First-principles data

Formula  System  Theory  Remark  Energy relative to 1 perovskite SrHfO3 + 1 rock-salt SrO [meV per formula unit]
Ruddlesden-Popper Sr2HfO4  stress-free  HSE06 on r2SCAN+rVV10 geometries  not checked against measurements  46.8